First-principles data

According to r²SCAN, intermetallic Ni₄Pt₇Al in P1̄, #2 has a Js of 0.35 T and a spin polarization at the Fermi level of -54 %. According to r²SCAN, Sc6Sn2Si in P-62m has a Js of 0.33 T and a spin polarization at the Fermi level of 35 %. At the r²SCAN level, the europium cadmium zinc germanide Eu₂CdZnGe₂ in P3m1, #156 shows a Js of 1.15 T and a spin polarization at the Fermi level of 96 %. At the r²SCAN level, Sc6CoAs2 in P-62m shows a Js of 0.24 T and a spin polarization at the Fermi level of 49 %. According to r²SCAN, intermetallic Gd₂FeCo₂ in Immm, #71 has a Js of 1.38 T and a spin polarization at the Fermi level of 48 %. At the r²SCAN level, intermetallic TaNi₇Pt₄ in P1̄, #2 shows a Js of 0.35 T and a spin polarization at the Fermi level of -54 %. According to r²SCAN, GeNi₇P₂ in I4/mmm, #139 has a Js of 0.055 T and a spin polarization at the Fermi level of 11 %. At the r²SCAN level, intermetallic Ni₆CuSn in P6̄m2, #187 shows a Js of 0.32 T and a spin polarization at the Fermi level of -64 %. According to r²SCAN, the potassium yttrium niobium chloride K₂YNb₆Cl₁₈ in R3̄, #148 has a Js of 0.018 T. At the r²SCAN level, CuMn2Se4 in Fd-3m shows a Js of 0.57 T and a spin polarization at the Fermi level of 97 %. At the r²SCAN level, the europium tantalum oxide Eu₅Ta₄O₁₅ in P3̄m1, #164 shows a Js of 0.26 T and a spin polarization at the Fermi level of 73 %. According to r2SCAN+U, BaMg4Mn6O15 in Im-3m has a Js of 0.91 T and a spin polarization at the Fermi level of 100 %. According to r2SCAN+rVV10, CsCaPuBr6 in P-31c has a Js of 0.16 T. According to r2SCAN+rVV10, C₁₀H₈CuN₁₀ in P2₁/c, #14 has a Js of 0.037 T. According to r²SCAN, the americium magnesium hydride AmMgH₄ in Cmc2₁, #36 has a Js of 1.20 T and a spin polarization at the Fermi level of 100 %. At the r2SCAN+rVV10 level, the cesium yttrium uranium telluride Cs₃YU₂Te₆ in C2/m, #12 shows a Js of 0.14 T. At the r2SCAN+rVV10 level, the cerium gadolinium selenide CeGdSe₃ in Pnma, #62 shows a Js of 0.090 T. At the r2SCAN+U level, the silver cobalt indium fluoride AgCoInF₆ in P3̄1c, #163 shows a Js of 0.26 T. According to r2SCAN+rVV10, KPS₅V in C2/m, #12 has a Js of 0.062 T. According to r²SCAN, the chromium nickel germanide CrNi₁₄Ge in P4/mmm, #123 has a Js of 0.34 T and a spin polarization at the Fermi level of -72 %. According to r2SCAN+U, the potassium zinc chromium fluoride KZnCrF₆ in P3̄1c, #163 has a Js of 0.26 T. According to r²SCAN, the iron nickel arsenide Fe₃NiAs₄ in Pm, #6 has a Js of 0.19 T and a spin polarization at the Fermi level of 55 %. According to r²SCAN, the nickel aluminum silicide Ni₅AlSi in P4/mmm, #123 has a Js of 0.045 T and a spin polarization at the Fermi level of -48 %. At the r2SCAN+U level, the strontium calcium nickel fluoride SrCaNiF₆ in P3̄1c, #163 shows a Js of 0.17 T. According to r²SCAN, intermetallic Zr₃MnRh₂ in Cmmm, #65 has a Js of 0.26 T and a spin polarization at the Fermi level of -10 %. According to r²SCAN, intermetallic CaCoZn in Cm, #8 has a Js of 0.28 T and a spin polarization at the Fermi level of 32 %. According to r²SCAN, intermetallic ScCo₄Sn₆ in I4̄2m, #121 has a Js of 0.082 T and a spin polarization at the Fermi level of 6 %. According to r2SCAN+rVV10, the cesium cerium actinium telluride Cs₃CeAc₂Te₆ in C2/m, #12 has a Js of 0.022 T. At the r²SCAN level, intermetallic Nb₃MnFe₈ in R3m, #160 shows a Js of 1.46 T and a spin polarization at the Fermi level of 30 %. At the r2SCAN+rVV10 level, the potassium manganese neptunium telluride K₄MnNp₃Te₈ in R3̄m, #166 shows a Js of 0.33 T and a spin polarization at the Fermi level of 100 %. At the r²SCAN level, the copper manganese hafnium selenide CuMnHfSe₄ in Imma, #74 shows a Js of 0.30 T and a spin polarization at the Fermi level of 96 %. At the r²SCAN level, F₅Na₄O₂ in C2/m, #12 shows a Js of 0.087 T.